Formula  Functional  Reaction barrier referenced to the separately adsorbed reactants [eV]
reaction CH$_{2}$C(C)NCHC* + O* → CHC(C)NCHC* + OH* on the Ni(111) surface  RPBE//rev-vdW-DF2  1.35